Simulation summary

When the (331) surface of Bi2Ir2O7 in Fd-3m is calculated with r²SCAN+rVV10, the E_surf is 1.4 J m⁻².

We ran DFT (r2SCAN) on the (100) face of La3Tl in Pm-3m, no. 221 and found that its E_surf is 0.8 J m⁻².

When the (111) face of spinel CdDy2S4 is calculated with DFT (r2SCAN), the E_surf is 0.8 J m⁻².

When the (101) face of HfPtSi in Pnma, no. 62 is calculated with DFT (LDA), the E_surf is 2.5 J m⁻².

When the (11-1) surface of Cs3GeSe3 in C2/c is calculated with r²SCAN+rVV10, the E_surf is 0.3 J m⁻².

When the (221) face of AlLa3Te6 in Cmc21, no. 36 is calculated with DFT (r2SCAN), the E_surf is 0.4 J m⁻².

When the (015) face of Bi3GaPbZn in Imm2, no. 44 is calculated with r²SCAN+rVV10, the E_surf is 0.5 J m⁻².

When the (11-1) face of Hg3Mg8S12Sn in P1, no. 1 is calculated with DFT (r2SCAN), the E_surf is 0.5 J m⁻².

We ran DFT (r2SCAN) on the (110) surface of NiIr7 in Fm-3m and found that its E_surf is 2.9 J m⁻².

We ran DFT (r2SCAN) on the (111) face of GeSiV6 in Pm-3, no. 200 and found that its E_surf is 2.5 J m⁻².

We ran r²SCAN+rVV10 on the (001) face of GeHf2 in I4/mcm, no. 140 and found that its E_surf is 2.5 J m⁻².

When the (001) face of B2NbNi2 in Pmmn, no. 59 is calculated with DFT (r2SCAN), the E_surf is 2.3 J m⁻².